Simulation summary

| Crystal | Symmetry | Case | Theory | Remark | Volume per atom [Å3/atom] |
|---|---|---|---|---|---|
| Cu2HgSnSe2Te2 | Fmm2 | +1% uniaxial strain along [010] | HSE06 hybrid DFT | - | 27.8 |
| monoclinic TiTe3 | P2_1/m | - | rVV10 | - | 28.4 |
| MnPd2In | Fm-3m | at 5 GPa | HSE06 hybrid DFT | - | 15.9 |
| orthorhombic YLaSi2 | Pmc2_1 | - | r2SCAN+SOC | - | 23.9 |
| rhombohedral ordered Hf0.75Zr0.25Cl2 | R3m | - | optB88-vdW | - | 21.0 |
| tetragonal LaScOTe2 | P4/nmm | - | r2SCAN meta-GGA | - | 26.3 |
| monoclinic ScGe2SbSe5 | Cm | - | HSE06 hybrid DFT | - | 25.9 |
| trigonal CsZnBiF6 | P312 | - | DFT (PBEsol) | - | 20.8 |
| Rh2PdAuNi4Ge4 | I4mm | -0.8% biaxial strain in the (001) plane | r2SCAN meta-GGA | - | 13.3 |
| cubic ordered Mg0.5Zn0.5Y | Fm-3m | - | HISS | - | 25.3 |
| orthorhombic Pd3Zn2Al | Cmmm | - | DFT (PBEsol) | - | 13.8 |
| rhombohedral NaTiFeBiO6 | R3 | - | DFT (PBEsol) | doubtful | 10.8 |
| cubic perovskite BaMoO3 | Pm-3m | - | WC | - | 13.0 |
| rhombohedral CaGeTe2 | R-3m | - | DFT-LDA | - | 27.9 |
| tetragonal Ag2CuAl | P4mm | - | HSE06 hybrid DFT | - | 15.5 |
| orthorhombic Sc2InN3 | Immm | - | DFT (PBEsol) | - | 11.7 |
| trigonal ordered Cd0.5Hg0.5S | P3m1 | - | DFT (PBEsol) | - | 25.0 |
| LaCu4In | F-43m | +1% biaxial strain in the (001) plane | r2SCAN meta-GGA | - | 16.8 |
| tetragonal Cs5AuO2Te | P4/mmm | - | PBEsol+U | - | 37.7 |
| Cd4S3Se | I4/mmm | +2% uniaxial strain along [100] | MACE-MPA-0 (machine-learned potential) | - | 21.8 |
| tetragonal La2PtNiN | P4/mmm | - | MS-B86bl | - | 19.6 |
| tetragonal Al3BN2P2 | P-4m2 | 4 GPa | PET-OMAD-S+D3(BJ) (machine-learned potential) | - | 12.2 |
| tetragonal HgPbSe2 | P-4m2 | +3% biaxial strain parallel to (110) | HSE06 hybrid DFT | - | 34.8 |
| tetragonal Cs2NaTaSe4 | I-42m | - | TM | - | 33.9 |